DFT results

At the PBEsol level, the band of the O-H stretch of hydrogen-bonded OH bonded to Si (the higher in wavenumber of 2 such; one mode per cell) at the reacting site after the step O-Ru(C5H5)(CO)2* + H2O → O-Ru(OH)(CO)2* + CpH (earlier: RuCpEt(CO)2 binds at O-H and loses Et as C2H6) on α-cristobalite SiO2(101) with 4.9 single silanols per nm² (1.6 nm² cell) (remark: not checked against measurements; the product may have lower forms) shows an IR intensity per cell from the dynamic dipole normal to the surface of 0.0 km/mol.